First-principles data

According to BLYP, CLaMn₂Si₂ (P4/mmm) (moments aligned ferromagnetically) has a magnetic moment of 0.11 Bohr magnetons per atom.

At the optB88-vdW level, ordered Si₀.₅Ge₀.₅ (P-6m2) shows a Debye temperature from elastic constants of 444.6 K.